DFT results

MACE-MPA-0 (machine-learned potential) gives Mn2 Pd1 Pt1 (Pmmm) (remark: not the ground state) a ΔHf of -0.32 eV/atom. SCAN predicts that Ge1 Hf2 O8 Sn1 (Cmmm) (remark: doubtful: it includes the strain energy of another functional's geometry) has a ΔHf of -2.84 eV/atom. DFT (PBE) gives Ga1 Ni2 Tb6 (Immm) a ΔHf of -0.35 eV/atom. vdW-DF predicts that Hf1 O6 Sr2 Zr1 (Amm2) (remark: doubtful: it includes the strain energy of another functional's geometry) has a ΔHf of -3.69 eV/atom. PET-MAD-S 1.6 (machine-learned potential) predicts that C2 N3 Ti4 W1 (R3m) has a ΔHf of -1.31 eV/atom. WC gives Pt3Ni3GeSi2 (Pm) (remark: doubtful: it includes the strain energy of another functional's geometry) a ΔHf of -0.54 eV/atom. MACE-MPA-0 (machine-learned potential) gives Hf2 Mo1 Si4 Ti1 (Pmm2) a ΔHf of -0.40 eV/atom. PET-MAD-S 1.6+D3(BJ) (machine-learned potential) predicts that ordered AlP₀.₂₅As₀.₇₅ (Pmm2) has a ΔHf of -0.62 eV/atom.